wurtzite AlN, technetium-for-aluminum substitution, charge +2, spin 1, about C3v symmetry, nucleus: N with 1 Tc at 1.94 Å and 3 Al at 1.96 Å, 1.94 Å from the atom with the most spin; r2SCAN on HSE06 geometries (remark: in a test radical the isotropic part was over 25% off the all-electron value); ¹⁴N Fermi contact hyperfine constant 1.80 MHz; nitrogen-14 anisotropic hyperfine parameter (A∥ − a)/2 -1.74 MHz